Formula & Space group & Case & Method & Remark & Result \\
\hline
monoclinic ordered Ge$_{0.5625}$Si$_{0.4375}$ & Pm & (100) biaxial strain, ε = -1.2% & GFN1-xTB (tight binding) & - & energy relative to the unstrained structure 3.004 meV per atom; mean in-plane stress σ$_{∥}$ (positive = tensile) -1.740 GPa \\
calcite-type GaBO3 & R-3c & +3% biaxial strain in the (0001) plane & PET-OMat-S (machine-learned potential) & - & energy relative to the unstrained structure 23.41 meV per atom; mean in-plane stress σ$_{∥}$ (positive = tensile) 12.96 GPa \\
ZnTe & F-43m & -0.8% biaxial strain in the (001) plane & PET-OMAD-S (machine-learned potential) & - & energy relative to the unstrained structure 0.742 meV per atom; mean in-plane stress σ$_{∥}$ (positive = tensile) -0.530 GPa \\
trigonal SnSSe & P3m1 & (0001) biaxial strain, ε = -2.4% & CHGNet 0.3.0+D3(BJ) (machine-learned potential) & - & energy relative to the unstrained structure 5.712 meV per atom; mean in-plane stress σ$_{∥}$ (positive = tensile) -1.606 GPa \\
4H-SiC & P63mc & -1.5% biaxial strain in the (0001) plane & Vashishta (force field) & - & energy relative to the unstrained structure 6.866 meV per atom; mean in-plane stress σ$_{∥}$ (positive = tensile) -7.335 GPa \\
GeSi3 & C2/m & -0.75% uniaxial strain along [100] & GFN1-xTB (tight binding) & - & energy relative to the unstrained structure 0.517 meV per atom; axial stress under uniaxial loading (tensile positive) -0.982 GPa \\
orthorhombic Zn$_{3}$PSb & Pmm2 & (001) biaxial strain, ε = +1.2% & DFT (LDA) & doubtful & energy relative to the unstrained structure 1.730 meV per atom \\
NiAs-type TiS & - & +3% uniaxial deformation along [11$\bar{2}$0] & LAK & - & energy relative to the unstrained structure 4.909 meV per atom; axial stress under uniaxial loading (tensile positive) 3.748 GPa \\
orthorhombic SnGeSi$_{4}$ & Imm2 & ε$_{biax}$ = +1.5% in the (001) plane, all other strains zero & GFN1-xTB (tight binding) & - & energy relative to the unstrained structure 5.469 meV per atom; mean in-plane stress σ$_{∥}$ (positive = tensile) 2.346 GPa \\
trigonal CoAg$_{2}$Al & P3m1 & +0.75% uniaxial deformation along [11$\bar{2}$0] & EAM (force field) & - & energy relative to the unstrained structure 0.330 meV per atom; axial stress under uniaxial loading (tensile positive) 0.907 GPa \\
alpha-GeTe & - & ε$_{biax}$ = +3% in the (0001) plane, all other strains zero & DFT-PBEsol & - & energy relative to the unstrained structure 16.77 meV per atom; mean in-plane stress σ$_{∥}$ (positive = tensile) 3.287 GPa \\
tetragonal CaHBr & P4/nmm & (001) biaxial strain, ε = +1% & PBE+D3(BJ) & - & energy relative to the unstrained structure 0.718 meV per atom; mean in-plane stress σ$_{∥}$ (positive = tensile) 0.590 GPa \\
monoclinic HfZr$_{2}$Se$_{6}$ & C2/m & uniaxial [100] strain of +2.4%, laterally clamped & PBE+D3(BJ) & - & energy relative to the unstrained structure 4.735 meV per atom; axial stress under uniaxial loading (tensile positive) 2.607 GPa \\
monoclinic Zn$_{2}$Hg$_{2}$Se$_{3}$Te & Pm & -1.2% uniaxial deformation along [100] & PET-OMAD-S (machine-learned potential) & - & energy relative to the unstrained structure 0.968 meV per atom; axial stress under uniaxial loading (tensile positive) -0.941 GPa \\
trigonal ordered Si$_{0.5}$Ge$_{0.5}$ & P3m1 & (0001) biaxial strain, ε = +1% & MACE-MPA-0 (machine-learned potential) & - & energy relative to the unstrained structure 2.378 meV per atom; mean in-plane stress σ$_{∥}$ (positive = tensile) 1.714 GPa \\
orthorhombic ordered Ga$_{0.75}$Al$_{0.25}$P & Amm2 & (001) biaxial strain, ε = +1.5% & DFT-PBEsol & - & energy relative to the unstrained structure 3.587 meV per atom; mean in-plane stress σ$_{∥}$ (positive = tensile) 1.952 GPa \\
tetragonal Sr$_{2}$ScNbO$_{6}$ & I4/m & uniaxial [100] strain of +3%, laterally clamped & WC & - & energy relative to the unstrained structure 9.057 meV per atom; axial stress under uniaxial loading (tensile positive) 7.255 GPa \\
hexagonal WMo$_{2}$N$_{3}$ & P$\bar{6}$m2 & (11$\bar{2}$0) biaxial strain, ε = +1% & PET-OMat-S (machine-learned potential) & - & energy relative to the unstrained structure 4.776 meV per atom; mean in-plane stress σ$_{∥}$ (positive = tensile) 7.239 GPa \\
GeBi2Te4 & - & sheet, -1% biaxial strain in its plane & DFT-PBE & - & energy relative to the unstrained structure 1.665 meV per atom; mean normal membrane stress (tension positive) -1.057 N/m \\
monoclinic FeTeS & P2$_{1}$/c & +2% uniaxial deformation along [010] & DFT-PBE & - & energy relative to the unstrained structure 3.950 meV per atom; axial stress under uniaxial loading (tensile positive) 3.556 GPa \\
tetragonal ordered CdS$_{0.5}$Se$_{0.5}$ & P$\bar{4}$m2 & (001) biaxial strain, ε = +3% & PET-OMat-S (machine-learned potential) & - & energy relative to the unstrained structure 6.721 meV per atom; mean in-plane stress σ$_{∥}$ (positive = tensile) 1.295 GPa \\
rock-salt MgSe & Fm$\bar{3}$m & (111) biaxial strain, ε = +1.2% & DFT-PBEsol & - & energy relative to the unstrained structure 2.358 meV per atom; mean in-plane stress σ$_{∥}$ (positive = tensile) 1.580 GPa \\
cubic Ba$_{2}$ZnTeO$_{6}$ & Fm$\bar{3}$m & (001) biaxial strain, ε = +2% & DFT-PBEsol & - & energy relative to the unstrained structure 4.135 meV per atom; mean in-plane stress σ$_{∥}$ (positive = tensile) 2.448 GPa \\
rhombohedral K$_{2}$BiSbO$_{6}$ & R3 & ε$_{biax}$ = -4.5% in the (10$\bar{1}$0) plane, all other strains zero & DFT-PBEsol & - & energy relative to the unstrained structure 33.17 meV per atom; mean in-plane stress σ$_{∥}$ (positive = tensile) -7.880 GPa \\
hexagonal Lu & P6$_{3}$/mmc & -1.5% uniaxial deformation along [0001] & PET-OMAD-S (machine-learned potential) & - & energy relative to the unstrained structure 1.739 meV per atom; axial stress under uniaxial loading (tensile positive) -1.367 GPa \\
rhombohedral Co$_{7}$NiSi$_{8}$ & R3 & (0001) biaxial strain, ε = -0.75% & PET-OMat-S (machine-learned potential) & - & energy relative to the unstrained structure 1.724 meV per atom; mean in-plane stress σ$_{∥}$ (positive = tensile) -3.297 GPa \\
triclinic Ga$_{4}$PAsSb$_{2}$ & P1 & +0.75% uniaxial deformation along [100] & DFT-PBE & - & energy relative to the unstrained structure 0.370 meV per atom; axial stress under uniaxial loading (tensile positive) 0.672 GPa \\
tetragonal BaSrZr$_{2}$O$_{6}$ & P4/mmm & ε$_{biax}$ = +3% in the (001) plane, all other strains zero & DFT (r2SCAN) & - & energy relative to the unstrained structure 29.70 meV per atom; mean in-plane stress σ$_{∥}$ (positive = tensile) 10.40 GPa \\
tetragonal CaMgNH & I4$_{1}$md & (100) biaxial strain, ε = -0.75% & PET-OMAD-S+D3(BJ) (machine-learned potential) & - & energy relative to the unstrained structure 0.712 meV per atom; mean in-plane stress σ$_{∥}$ (positive = tensile) -1.226 GPa \\
monoclinic TiSiO$_{4}$ & P2 & uniaxial [010] strain of -3.6%, laterally clamped & DFT (r2SCAN) & - & energy relative to the unstrained structure 7.208 meV per atom; axial stress under uniaxial loading (tensile positive) -3.322 GPa \\
cubic MgYAuPb & F$\bar{4}$3m & (001) biaxial strain, ε = +2% & SevenNet-0 (machine-learned potential) & - & energy relative to the unstrained structure 1.245 meV per atom; mean in-plane stress σ$_{∥}$ (positive = tensile) 0.527 GPa \\
orthorhombic FeCoPtNi & Pmmm & ε$_{biax}$ = +1.5% in the (001) plane, all other strains zero & EAM (force field) & - & energy relative to the unstrained structure 6.031 meV per atom; mean in-plane stress σ$_{∥}$ (positive = tensile) 5.316 GPa \\